Calculated properties

At the B2GP-PLYP-D3(BJ)//ωB97X-D3(BJ) level, the gas-phase dissociative electron attachment e⁻ + SbO(OH)2 → Sb(OH)2⁻ + O (remark: not checked against measurements) shows a thermochemical onset at 0 K of 2.15 eV. According to ωB97M-V//ωB97X-D3(BJ), gas-phase dissociative attachment (e + Ni(CO)4 → CO + Ni(CO)3⁻) (remark: not checked against measurements; the double hybrid and the other functionals disagree) has a thermochemical onset at 0 K of 0.09 eV. According to r2SCAN-D4//ωB97X-D3(BJ), dissociative ionization of gas-phase GeF3(NH2) by electron impact to give GeF2(NH2)⁺ + F + 2e⁻ (remark: not checked against measurements) has a thermochemical onset at 0 K of 13.83 eV. At the r2SCAN-D4//ωB97X-D3(BJ) level, dissociative ionization of gaseous IrF2Cl into IrF2 + Cl⁺ + 2 e⁻ by electron impact (remark: not checked against measurements) shows a thermochemical onset at 0 K of 16.07 eV. At the B2GP-PLYP-D3(BJ)//ωB97X-D3(BJ) level, the gas-phase dissociative electron attachment e⁻ + GaMe(OMe)2 → GaMe(OMe)⁻ + OCH3 (remark: not checked against measurements) shows a thermochemical onset at 0 K of 2.52 eV. According to r2SCAN-D4//ωB97X-D3(BJ), the gas-phase ion-pair formation e⁻ + Ta(NMe2)5 → Ta(NMe2)4⁺ + NMe2⁻ + e⁻ (remark: not checked against measurements) has a thermochemical onset at 0 K of 6.58 eV. At the r2SCAN-D4//ωB97X-D3(BJ) level, dissociative ionization of gas-phase SeF5 by electron impact to give SeF4⁺ + F + 2e⁻ (remark: not checked against measurements) shows a thermochemical onset at 0 K of 13.69 eV. According to B2GP-PLYP-D3(BJ)//ωB97X-D3(BJ), the gas-phase dissociative electron attachment e⁻ + V(OiPr)2 → V(OiPr)⁻ + OiPr (remark: not checked against measurements) has a thermochemical onset at 0 K of 4.31 eV. At the CCSD(T)//ωB97X-D3(BJ) level, the electron-attachment-induced fragmentation of vapor-phase SiFBr2I into SiFBrI⁻ and neutral Br (remark: not checked against measurements) shows a thermochemical onset at 0 K of 0.80 eV. At the PBE0-D3(BJ)//ωB97X-D3(BJ) level, the gas-phase dissociative ionization e⁻ + TiCl3(SMe) → TiCl3 + SMe⁺ + 2 e⁻ (remark: not checked against measurements) shows a thermochemical onset at 0 K of 11.73 eV. At the ωB97M-V//ωB97X-D3(BJ) level, the gas-phase ion-pair formation e⁻ + C5F10O → i-C3F7⁻ + CF3CO⁺ + e⁻ (parent molecule: perfluoro(3-methyl-2-butanone)) (remark: not checked against measurements) shows a thermochemical onset at 0 K of 9.27 eV. At the ωB97M-V//ωB97X-D3(BJ) level, dissociative ionization of gaseous NiO2 into NiO + O⁺ + 2 e⁻ by electron impact (remark: not checked against measurements; unsure, as CCSD(T) disagrees; a ground state's spin is unsure) shows a thermochemical onset at 0 K of 16.79 eV. According to r2SCAN-D4//ωB97X-D3(BJ), the gas-phase ion-pair formation e⁻ + AlCl3(NMe3) → AlCl3⁻ + NMe3⁺ + e⁻ (remark: not checked against measurements) has a thermochemical onset at 0 K of 7.84 eV. At the CCSD(T)//ωB97X-D3(BJ) level, electron-impact ion-pair formation from gas-phase CuF(OH) yielding CuF⁺ and OH⁻ (remark: not checked against measurements) shows a thermochemical onset at 0 K of 11.56 eV. At the ωB97M-V//ωB97X-D3(BJ) level, the electron-attachment-induced cleavage of vapor-phase SiFBr into neutral SiBr and the atomic fluorine anion (remark: not checked against measurements) shows a thermochemical onset at 0 K of 3.00 eV. According to B2GP-PLYP-D3(BJ)//ωB97X-D3(BJ), the gas-phase dissociative ionization e⁻ + GaF3(PMe3) → GaF2(PMe3)⁺ + F + 2 e⁻ (remark: not checked against measurements) has a thermochemical onset at 0 K of 11.79 eV.